Computed values

At the r²SCAN level, the (100) In₂AlP₂As surface (Imm2, orthorhombic) (8.3 Å thick) shows an E_vac − E_VBM of 5.60 eV.
At the HSE06@PBE level, an ultrathin sheet of ordered InSe₀.₅S₀.₅ (R3m, rhombohedral) (2-layer) (remark: doubtful) shows an E_vac − E_VBM of 6.08 eV.